{"formula": "La2Cu3PtGe4", "sg": "P-4m2", "case": "Ge_Cu^{0} (4-fold site), pure-element reservoirs, 30-atom supercell", "xc": "PBEsol", "E_form [eV]": 0.1}
{"formula": "TiV2Cr", "sg": "P4/mmm", "case": "Cr_Ti^{0}, pure-element reservoirs, 32-atom supercell", "xc": "SOGGA11", "remark": "doubtful: it includes the strain energy of another functional's geometry", "E_form [eV]": -0.4}
{"formula": "Ca2IrAgC", "sg": "P4/mmm", "case": "V_C^{0}, pure-element reservoirs, 30-atom supercell", "xc": "PET-MAD-S 1.6 (machine-learned potential)", "E_form [eV]": 1.1}
{"formula": "La2Zn3MnGe4", "sg": "P-4m2", "case": "H_i^{0}, pure-element reservoirs, 30-atom supercell", "xc": "SevenNet-0 (machine-learned potential)", "E_form [eV]": 0.0}
{"formula": "ScNi2Zn", "sg": "P4/mmm", "case": "V_Sc^{0}, pure-element reservoirs, 32-atom supercell", "xc": "r2SCAN", "E_form [eV]": 3.4}
{"formula": "Ga3AlAs4", "sg": "P3m1", "case": "neutral As-on-Ga antisite (site 2 of 6), 48-atom cell, from the pure elements", "xc": "PET-OMat-S+D3(BJ) (machine-learned potential)", "E_form [eV]": 2.0}
{"formula": "Ir3Rh2", "sg": "I4/mmm", "case": "V_Rh^{0}, 25-atom simulation cell, Rh-rich chemical potentials", "xc": "SevenNet-0 (machine-learned potential)", "E_form [eV]": 1.4}
{"formula": "AuCu6Sn5", "sg": "P-6m2", "case": "V_Cu^{0} (site 3 of 3), pure-element reservoirs, 36-atom supercell", "xc": "r2SCAN", "E_form [eV]": 0.3}
{"formula": "ZrSeTe", "case": "neutral Te vacancy in a sheet, 48-atom cell, from the pure elements", "xc": "PBEsol", "E_form [eV]": 2.0}
{"formula": "Ti3FeS6", "sg": "P-31c", "case": "Ti_i^{0}, pure-element reservoirs, 40-atom supercell", "xc": "MACE-MPA-0 (machine-learned potential)", "E_form [eV]": -1.9}
{"formula": "HfCuAl5", "sg": "P4/mmm", "case": "V_Hf^{0}, pure-element reservoirs, 28-atom supercell", "xc": "HSE06", "remark": "doubtful: it includes the strain energy of another functional's geometry", "E_form [eV]": 1.0}
{"formula": "Sc8C3NS3", "sg": "R-3m", "case": "C_S^{0}, pure-element reservoirs, 30-atom supercell", "xc": "PBEsol", "E_form [eV]": 4.1}